Simulation summary

r2SCAN+rVV10 gives initially bare ZrN(100), after replacing 4.8 N per nm² by 3 F each (0.84 nm² cell) (remark: a rebuilt layer, which a real surface needn't reach; from a provisional projection; its electronic state is in doubt) a mean ICOHP per F–Zr bond, added F with 2 Zr neighbours of -3.65 eV and an avg. F-Zr bond order from ICOBI, added F on 2 Zr of 0.40.